Relaxed structures from a DFT study of the reaction Ti(CH3)2Cp2* → Ti(CH3)Cp2* + CH3* on Si-terminated C54-TiSi2(111) precovered with 8.8 Cl per nm²

They can include metastable forms and reference structures, such as a clean host or a free molecule. Learned potentials proposed many of the starting structures, and made any amorphous part.

A slab (Cl16Si64Ti32), relaxed in rev-vdW-DF2 with the first 40 atoms held:
112
Lattice="13.9682 0 0 -5.9337 13.0041 0 0 0 27.5" pbc="T T F"
Si 10.981 0.555 6
Si 1.509 2.181 6
Si 6.006 3.806 6
Si 10.502 5.432 6
Si 1.03 7.057 6
Si 5.526 8.683 6
Si -3.946 10.308 6
Si 0.551 11.934 6
Si 8.08 1.548 6.934
Si -1.392 3.174 6.934
Si 3.104 4.799 6.934
Si 7.601 6.425 6.934
Si -1.871 8.05 6.934
Si 2.625 9.676 6.934
Si 7.122 11.301 6.934
Si -2.35 12.927 6.934
Ti 13.449 0.798 7.256
Ti 3.977 2.423 7.256
Ti 8.473 4.049 7.256
Ti -0.999 5.674 7.256
Ti 3.498 7.3 7.256
Ti 7.994 8.925 7.256
Ti -1.478 10.551 7.256
Ti 3.019 12.176 7.256
Ti 6.051 0.165 8.19
Ti 10.548 1.791 8.19
Ti 1.076 3.416 8.19
Ti 5.572 5.042 8.19
Ti 10.068 6.667 8.19
Ti 0.597 8.293 8.19
Ti 5.093 9.918 8.19
Ti -4.379 11.544 8.19
Si 1.948 1.04 8.512
Si 6.445 2.666 8.512
Si 10.941 4.291 8.512
Si 1.469 5.917 8.512
Si 5.965 7.542 8.512
Si -3.506 9.168 8.512
Si 0.99 10.793 8.512
Si 5.486 12.419 8.512
Si 8.033 5.35 9.43
Si -1.493 6.971 9.444
Si 3.104 8.553 9.437
Si 7.511 10.227 9.44
Si -1.913 11.835 9.433
Si 8.452 0.464 9.456
Si -0.941 2.1 9.455
Si 3.501 3.721 9.455
Si 4.318 1.327 9.729
Si 8.806 2.96 9.676
Si -0.656 4.588 9.722
Si 3.886 6.157 9.707
Si 8.351 7.842 9.737
Si -1.123 9.429 9.653
Si 3.356 11.071 9.717
Si 7.902 12.678 9.72
Si 11.067 0.659 10.491
Si 0.981 7.142 10.495
Si 1.432 2.279 10.6
Si 5.956 3.856 10.574
Si 10.44 5.552 10.598
Si 5.462 8.758 10.598
Si -4.049 10.383 10.56
Si 0.454 11.975 10.644
Ti 1.411 9.614 10.972
Ti 11.289 3.178 11.066
Ti 6.354 6.369 11.074
Ti -3.626 12.898 11.056
Ti 6.827 1.449 11.2
Ti 1.859 4.747 11.22
Ti -3.082 8.021 11.209
Ti 5.883 11.216 11.216
Ti -1.682 10.602 11.807
Ti 13.328 0.874 11.918
Ti 8.42 4.053 11.942
Ti 3.414 7.349 11.894
Ti 3.863 2.466 12.016
Ti -1.1 5.739 11.995
Ti 7.887 8.972 12.027
Ti 2.839 12.133 12.045
Si 9.344 1.696 12.063
Si 4.375 5.058 12.135
Si -0.545 8.399 12.132
Si 4.662 0.056 12.186
Si -0.317 3.334 12.216
Si 3.734 9.782 12.238
Si 8.4 11.573 12.164
Si 8.68 6.547 12.253
Si 11.009 0.105 12.833
Si 1.075 6.814 12.862
Si 0.433 10.651 13.047
Si 1.466 1.264 13.2
Si 6.131 3.848 13.155
Si 5.496 7.735 13.212
Si -3.808 10.322 13.167
Cl 7.239 0.258 13.496
Si 10.358 4.818 13.475
Cl -2.623 6.947 13.491
Cl 2.289 3.54 13.569
Cl 6.296 10.044 13.557
Cl 4.471 1.152 14.144
Cl 8.979 2.647 14.151
Cl -0.616 4.391 14.231
Cl 8.515 7.755 14.185
Cl 3.351 10.826 14.291
Cl 12.236 0.757 14.454
Cl 2.38 7.228 14.493
Cl 1.488 0.806 15.232
Cl 6.069 3.898 15.262
Cl 5.546 7.347 15.253
Cl -3.59 10.3 15.26
Cl 10.371 4.95 15.575
